Calculated properties

Crystal; Symmetry; System; Method; Volume [Å³/atom]
FeZnYO4; R3m, #160; -; PET-OMat-S (machine-learned potential); 12.9
BiInS2; P-6m2, #187; under 1.5 GPa; DFT (PBE); 29.0